r2SCAN gives intermetallic Fe$_8$Ga$_2$AlZn (#2) a mean bond length at the Zn site for 14-fold coordination of 2.672 Å.